- ZnSb2Te (R3m): PBEsol+D3 bulk modulus 49 GPa
- ordered Zn0.25Cd0.75S0.25Te0.75 (P3m1): LDA bulk modulus 48 GPa
- PtPd6Au (Fm-3m): PBEsol bulk modulus 212 GPa
- IrRhPt10 (I4/mmm): MACE-MPA-0 (machine-learned potential) bulk modulus 259 GPa
- RuSbAs (P21/c): PET-OMAD-S (machine-learned potential) bulk modulus 117 GPa
- HgZn2S3 (P63mc): PBEsol bulk modulus 70 GPa
- Ba2MgS2I2 (I4/mmm): BLYP+D3(BJ) bulk modulus 37 GPa
- BaMgTe2 (Pnma): PET-OMAD-S (machine-learned potential) bulk modulus 30 GPa
- MgYInSiO6 (R3): PBEsol bulk modulus 167 GPa
- InGaAl4As6 (P3m1): PET-MAD-S 1.6 (machine-learned potential) bulk modulus 66 GPa
- YZnAs (P-6m2): PET-OMat-S (machine-learned potential) bulk modulus 72 GPa
- Rb2PbF2Cl2 (I4/mmm): SevenNet-l3i5 (machine-learned potential) bulk modulus 22 GPa
- Ba2TaO4 (I4/mmm): PBEsol bulk modulus 129 GPa
- Pt2CuLi (Pmmm): PBEsol bulk modulus 159 GPa
- Ag2ZnIn (Cmmm): PBEsol bulk modulus 91 GPa
- ordered Li3Sb0.5As0.5 (P4/nmm), (2+2) SL: PET-OMAD-S (machine-learned potential) bulk modulus 35 GPa